DFT results

crystal, symmetry, method, result
Er2O2S, P-3m1, r²SCAN, DOS effective mass md* of the conduction band 1.1 m_e; effective density of states in the conduction band at room temperature 2.7e+19 cm^-3; spacing of the two lowest CBs 2.29 eV; effective mass (holes) 1.0 m_e; density-of-states mass md* for holes 2.9 m_e; hole effective density of states (Nv) at room temperature 1.2e+20 cm^-3
Al5P3Se3, Pmm2, r²SCAN, elastic stiffness constant C44 40.5 GPa; elastic stiffness constant C55 48.9 GPa; elastic stiffness constant C66 17.4 GPa